Calculated properties

When PdP2 (C2/c) is calculated with B3PW91, the calculated energy band gap is 1.4 eV. Measurements on PdP2 (C2/c) find a band gap of 0.65 eV.